First-principles data

With r2SCAN+rVV10, we obtain for bilayer NbOsTe4 (remark: this method failed a lab check: work of separation) a work of separation of 0.382 J/m². Calculations on the body-centered cubic vanadium(110)/trigonal hafnium diselenide (0001) interface with r2SCAN+rVV10 (remark: this method failed a lab check: work of separation) yield a work of separation of 1.66 J/m². Calculations on the hexagonal aluminum nitride (112̄0)/anosovite-type tantalum(V) nitride (110) interface with r2SCAN+rVV10 yield a work of separation of 1.94 J/m², a shortest distance across of 1.86 Å and an interface dipole of 0.180 eV. Calculations on gold(001) in contact with barium fluoride (111) with r2SCAN+rVV10 (remark: this method failed a lab check: a work of adhesion's change between two substrates) yield a work of separation of 0.470 J/m², a work of adhesion (at most twice the metal's surface energy) of 0.465 J/m² and a contact angle of 132 degrees. With r2SCAN+rVV10, we obtain for P63/mmc WSe2(0001) on R3m MoS2(0001) a work of separation of 0.363 J/m², a shortest distance across of 3.65 Å and an interface dipole of -0.125 eV. Calculations on the face-centered cubic platinum(111)/B35 CoSn(202̄1) interface with r2SCAN+rVV10 yield a work of separation of 3.70 J/m², a shortest distance across of 2.50 Å and a contact potential of 1.02 eV. Calculations on the hexagonal vanadium aluminum carbide (0001)/cubic ScNiSb(110) interface with r2SCAN+rVV10 (remark: this method failed a lab check: work of separation) yield a work of separation of 3.59 J/m². With r2SCAN+rVV10, we obtain for the orthorhombic praseodymium scandate (001)/tetragonal tin dioxide (100) interface a work of separation of 2.58 J/m², a shortest distance across of 1.99 Å and an interface dipole of -2.83 eV. With r2SCAN+rVV10, we obtain for the rhombohedral Ba₃As₂O₈(0001)/tetragonal silver indium sulfide (103) interface, lattice match 2 a work of separation of 0.519 J/m², a shortest distance across of 2.18 Å and an interface dipole of -2.86 eV. Calculations on the orthorhombic Si₂CN₄(100)/cubic ruthenium monosilicide (110) interface, lattice match 2 with r2SCAN+rVV10 yield a work of separation of 1.85 J/m², a shortest distance across of 1.79 Å and an interface dipole of -0.0727 eV. With r2SCAN+rVV10, we obtain for the orthorhombic platinum digermanide (010)/orthorhombic tin tungstate (010) interface (remark: this method failed a lab check: work of separation) a work of separation of 0.754 J/m². Calculations on the half-Heusler NdPdBi(100)/cubic barium stannate (100) interface with r2SCAN+rVV10 yield a work of separation of 1.47 J/m², a shortest distance across of 2.21 Å and an interface dipole of -0.0609 eV. With r2SCAN+rVV10, we obtain for the cubic boron phosphide (110)/trigonal selenium(101̄0) interface a work of separation of 1.16 J/m², a shortest distance across of 2.06 Å and an interface dipole of 0.132 eV. With r2SCAN+rVV10, we obtain for the bct indium(101)/C11b TaNi₂(110) interface a work of separation of 2.53 J/m², a shortest distance across of 2.53 Å and a contact potential of -0.961 eV. With r2SCAN+rVV10, we obtain for the orthorhombic zirconium monosilicide (001)/delafossite PtCoO₂(0001) interface a work of separation of 5.80 J/m², a shortest distance across of 2.36 Å and a contact potential of -1.59 eV. With r2SCAN+rVV10, we obtain for the cubic tantalum carbide (100)/monoclinic scandium niobate (010) interface (remark: this method failed a lab check: work of separation) a work of separation of 1.19 J/m². Calculations on Pnnm Bi2O2S(021) on Fd-3m Ge(111), fit 2 with r2SCAN+rVV10 yield a work of separation of 1.02 J/m², a shortest distance across of 1.82 Å and an interface dipole of -1.43 eV. With r2SCAN+rVV10, we obtain for nickel(001) in contact with titanium nitride (001) a work of separation of 2.92 J/m², a work of adhesion (at most twice the metal's surface energy) of 2.92 J/m², a contact angle of 90.0 degrees and a spacing of 1.97 Å. Calculations on the bct indium(110)/rhombohedral perovskite LaCuO₃(011̄2) interface, lattice match 2 with r2SCAN+rVV10 yield a work of separation of 3.48 J/m², a shortest distance across of 2.09 Å and a contact potential of -2.27 eV. With r2SCAN+rVV10, we obtain for cobalt(0001) in contact with hafnium carbide (001) a work of separation of 3.00 J/m², a work of adhesion (at most twice the metal's surface energy) of 3.00 J/m², a contact angle of 79.7 degrees and a spacing of 1.86 Å. With r2SCAN+rVV10, we obtain for R3m RbIO3(11-20) on I41/amd ScVO4(100) a work of separation of 0.907 J/m², a shortest distance across of 2.18 Å and an interface dipole of -1.43 eV. With r2SCAN+rVV10, we obtain for the trigonal selenium(101̄0)/B3 aluminum antimonide (111)B interface a work of separation of 0.880 J/m², a shortest distance across of 2.37 Å and an interface dipole of 0.618 eV. With r2SCAN+rVV10, we obtain for the orthorhombic SrGd₂O₄(100)/orthorhombic MgTe₂O₅(010) interface a work of separation of 1.04 J/m², a shortest distance across of 1.95 Å and an interface dipole of -2.09 eV. Calculations on the orthorhombic AlGaN₂(100) [wurtzite (11-20)]/α-CaF₂(110) interface with r2SCAN+rVV10 yield a work of separation of 1.53 J/m², a shortest distance across of 1.76 Å and an interface dipole of 2.29 eV. With r2SCAN+rVV10, we obtain for the rhombohedral yttrium oxyfluoride (0001)/monoclinic lanthanum niobate (110) interface a work of separation of 0.685 J/m², a shortest distance across of 2.40 Å and an interface dipole of 0.703 eV. With r2SCAN+rVV10, we obtain for the cubic BaNbO₃(111)/face-centered cubic gold(111) interface a work of separation of 2.97 J/m², a shortest distance across of 2.74 Å and a contact potential of -1.07 eV. Calculations on the trigonal tantalum hemicarbide (0001)/tetragonal MnIr(101) interface with r2SCAN+rVV10 yield a work of separation of 5.65 J/m², a shortest distance across of 2.52 Å and a contact potential of 0.0679 eV. With r2SCAN+rVV10, we obtain for the M-GdNbO₄(010)/monoclinic niobium pentoxide (111) interface a work of separation of 1.03 J/m², a shortest distance across of 2.08 Å and an interface dipole of -0.110 eV. With r2SCAN+rVV10, we obtain for the tetragonal copper zinc germanium selenide (103)/tetragonal copper gallium diselenide (103) interface, lattice match 2 a work of separation of 1.36 J/m², a shortest distance across of 2.36 Å and an interface dipole of -0.515 eV. Calculations on the pyrochlore-type lanthanum zirconate (110)/orthorhombic yttrium fluoride (010) interface with r2SCAN+rVV10 yield a work of separation of 0.815 J/m², a shortest distance across of 2.18 Å and an interface dipole of -1.03 eV. With r2SCAN+rVV10, we obtain for the CdI2-type palladium ditelluride (0001)/cubic titanium nitride (100) interface a work of separation of 0.987 J/m², a shortest distance across of 2.90 Å and a contact potential of 2.06 eV. Calculations on the rhombohedral arsenic(0001)/face-centered cubic palladium(111) interface with r2SCAN+rVV10 yield a work of separation of 2.20 J/m², a shortest distance across of 2.34 Å and a contact potential of -0.915 eV.